[HSE06+SOC] NASICON-type RbSn2(PO4)3, mobile electrons: absolute Seebeck coefficient S(T = 600 K) at doping level N = 1e+18 cm⁻³ = -497 μV/K, absolute Seebeck coefficient S(T = 600 K) at doping level N = 1e+19 cm⁻³ = -302 μV/K, absolute Seebeck coefficient S(T = 600 K) at doping level N = 1e+20 cm⁻³ = -127 μV/K
[HSE06+SOC] monoclinic YSc5N6 in C2/m, monoclinic, mobile electrons: absolute Seebeck coefficient S(T = 600 K) at doping level N = 1e+18 cm⁻³ = -544 μV/K, absolute Seebeck coefficient S(T = 600 K) at doping level N = 1e+19 cm⁻³ = -347 μV/K, absolute Seebeck coefficient S(T = 600 K) at doping level N = 1e+20 cm⁻³ = -163 μV/K, absolute Seebeck coefficient S(T = 600 K) at doping level N = 1e+21 cm⁻³ = -46 μV/K
[HSE06+SOC] Y2ZnS4 in Pnma, electrons: absolute Seebeck coefficient S(T = 600 K) at doping level N = 1e+18 cm⁻³ = -647 μV/K, absolute Seebeck coefficient S(T = 600 K) at doping level N = 1e+19 cm⁻³ = -450 μV/K, absolute Seebeck coefficient S(T = 600 K) at doping level N = 1e+20 cm⁻³ = -261 μV/K, absolute Seebeck coefficient S(T = 600 K) at doping level N = 1e+21 cm⁻³ = -95 μV/K
[r2SCAN+SOC] rhombohedral BiCuP2Se6 in R-3, rhombohedral, mobile electrons (remark: The undoped crystal's own electrons and holes change the coefficient by 10 μV/K or more up to 10¹⁸ per cm³ at 900 K, and the second set's often at heavier doping and lower temperature too. Those values hang on the gap, and on giving electrons and holes the same relaxation time. r2SCAN usually makes a gap too narrow. HSE06 gives these bands a gap of 1.61 eV): absolute Seebeck coefficient S(T = 600 K) at doping level N = 1e+18 cm⁻³ = -576 μV/K, absolute Seebeck coefficient S(T = 600 K) at doping level N = 1e+19 cm⁻³ = -382 μV/K, absolute Seebeck coefficient S(T = 600 K) at doping level N = 1e+20 cm⁻³ = -213 μV/K, absolute Seebeck coefficient S(T = 600 K) at doping level N = 1e+21 cm⁻³ = -64 μV/K
[HSE06+SOC] elpasolite Cs2NaBiF6 in Fm-3m, holes (remark: The holes are so heavy that they may hop rather than move in bands, which the calculation assumes): absolute Seebeck coefficient S(T = 600 K) at doping level N = 1e+18 cm⁻³ = 826 μV/K, absolute Seebeck coefficient S(T = 600 K) at doping level N = 1e+19 cm⁻³ = 628 μV/K, absolute Seebeck coefficient S(T = 600 K) at doping level N = 1e+20 cm⁻³ = 429 μV/K, absolute Seebeck coefficient S(T = 600 K) at doping level N = 1e+21 cm⁻³ = 226 μV/K
[HSE06+SOC] β-BaZrF6, mobile electrons (remark: The electrons are so heavy that they may hop rather than move in bands, which the calculation assumes): absolute Seebeck coefficient S(T = 600 K) at doping level N = 1e+18 cm⁻³ = -810 μV/K, absolute Seebeck coefficient S(T = 600 K) at doping level N = 1e+19 cm⁻³ = -612 μV/K, absolute Seebeck coefficient S(T = 600 K) at doping level N = 1e+20 cm⁻³ = -413 μV/K, absolute Seebeck coefficient S(T = 600 K) at doping level N = 1e+21 cm⁻³ = -214 μV/K
[r2SCAN+SOC] Sb3O4Cl in P2/c, holes: absolute Seebeck coefficient S(T = 600 K) at doping level N = 1e+18 cm⁻³ = 762 μV/K, absolute Seebeck coefficient S(T = 600 K) at doping level N = 1e+19 cm⁻³ = 563 μV/K, absolute Seebeck coefficient S(T = 600 K) at doping level N = 1e+20 cm⁻³ = 365 μV/K, absolute Seebeck coefficient S(T = 600 K) at doping level N = 1e+21 cm⁻³ = 168 μV/K
[r2SCAN+SOC] triclinic Ag6SeSF2 in P1, triclinic, mobile electrons (remark: The undoped crystal's own electrons and holes change the coefficient by 10 μV/K or more up to 10¹⁸ per cm³ at 900 K, and the second set's often at heavier doping and lower temperature too. Those values hang on the gap, and on giving electrons and holes the same relaxation time. r2SCAN usually makes a gap too narrow. HSE06 gives these bands a gap of 1.28 eV): absolute Seebeck coefficient S(T = 600 K) at doping level N = 1e+18 cm⁻³ = -480 μV/K, absolute Seebeck coefficient S(T = 600 K) at doping level N = 1e+19 cm⁻³ = -289 μV/K, absolute Seebeck coefficient S(T = 600 K) at doping level N = 1e+20 cm⁻³ = -126 μV/K
[HSE06+SOC] trigonal Sr3MgSb2O9 in P-3m1, trigonal, mobile electrons: absolute Seebeck coefficient S(T = 600 K) at doping level N = 1e+18 cm⁻³ = -429 μV/K, absolute Seebeck coefficient S(T = 600 K) at doping level N = 1e+19 cm⁻³ = -236 μV/K, absolute Seebeck coefficient S(T = 600 K) at doping level N = 1e+20 cm⁻³ = -83 μV/K
[HSE06+SOC] Sc2P3N7 in P-421m, electrons: absolute Seebeck coefficient S(T = 600 K) at doping level N = 1e+18 cm⁻³ = -584 μV/K, absolute Seebeck coefficient S(T = 600 K) at doping level N = 1e+19 cm⁻³ = -386 μV/K, absolute Seebeck coefficient S(T = 600 K) at doping level N = 1e+20 cm⁻³ = -198 μV/K, absolute Seebeck coefficient S(T = 600 K) at doping level N = 1e+21 cm⁻³ = -58 μV/K
[HSE06+SOC] orthorhombic Mg2AsN3 in Cmc2_1, orthorhombic, p-type conduction: absolute Seebeck coefficient S(T = 600 K) at doping level N = 1e+18 cm⁻³ = 741 μV/K, absolute Seebeck coefficient S(T = 600 K) at doping level N = 1e+19 cm⁻³ = 543 μV/K, absolute Seebeck coefficient S(T = 600 K) at doping level N = 1e+20 cm⁻³ = 347 μV/K, absolute Seebeck coefficient S(T = 600 K) at doping level N = 1e+21 cm⁻³ = 171 μV/K
[r2SCAN+SOC] rhombohedral Y6SeO12 in R-3, rhombohedral, mobile electrons: absolute Seebeck coefficient S(T = 600 K) at doping level N = 1e+18 cm⁻³ = -599 μV/K, absolute Seebeck coefficient S(T = 600 K) at doping level N = 1e+19 cm⁻³ = -402 μV/K, absolute Seebeck coefficient S(T = 600 K) at doping level N = 1e+20 cm⁻³ = -213 μV/K, absolute Seebeck coefficient S(T = 600 K) at doping level N = 1e+21 cm⁻³ = -74 μV/K
[HSE06+SOC] NaAlH4 in I41/a, electrons: absolute Seebeck coefficient S(T = 600 K) at doping level N = 1e+18 cm⁻³ = -656 μV/K, absolute Seebeck coefficient S(T = 600 K) at doping level N = 1e+19 cm⁻³ = -460 μV/K, absolute Seebeck coefficient S(T = 600 K) at doping level N = 1e+20 cm⁻³ = -279 μV/K, absolute Seebeck coefficient S(T = 600 K) at doping level N = 1e+21 cm⁻³ = -137 μV/K
[r2SCAN+SOC] triclinic SbSeS5 in P1, triclinic, mobile electrons: absolute Seebeck coefficient S(T = 600 K) at doping level N = 1e+18 cm⁻³ = -628 μV/K, absolute Seebeck coefficient S(T = 600 K) at doping level N = 1e+19 cm⁻³ = -430 μV/K, absolute Seebeck coefficient S(T = 600 K) at doping level N = 1e+20 cm⁻³ = -232 μV/K, absolute Seebeck coefficient S(T = 600 K) at doping level N = 1e+21 cm⁻³ = -46 μV/K
[r2SCAN+SOC] half-Heusler TbNiSb in F-43m, holes (remark: The undoped crystal's own electrons and holes change the coefficient by 10 μV/K or more up to 10¹⁹ per cm³ at 600 K and up to 10²⁰ at 900 K, and the second set's often at heavier doping and lower temperature too. Those values hang on the gap, and on giving electrons and holes the same relaxation time. In the DFT code and without spin-orbit coupling, HSE06 gives these bands a gap of 0.47 eV): absolute Seebeck coefficient S(T = 600 K) at doping level N = 1e+18 cm⁻³ = 153 μV/K, absolute Seebeck coefficient S(T = 600 K) at doping level N = 1e+19 cm⁻³ = 349 μV/K, absolute Seebeck coefficient S(T = 600 K) at doping level N = 1e+20 cm⁻³ = 199 μV/K, absolute Seebeck coefficient S(T = 600 K) at doping level N = 1e+21 cm⁻³ = 67 μV/K
[HSE06+SOC] monoclinic CaSn5Se6 in C2/m, monoclinic, mobile electrons: absolute Seebeck coefficient S(T = 600 K) at doping level N = 1e+18 cm⁻³ = -354 μV/K, absolute Seebeck coefficient S(T = 600 K) at doping level N = 1e+19 cm⁻³ = -301 μV/K, absolute Seebeck coefficient S(T = 600 K) at doping level N = 1e+20 cm⁻³ = -147 μV/K, absolute Seebeck coefficient S(T = 600 K) at doping level N = 1e+21 cm⁻³ = -47 μV/K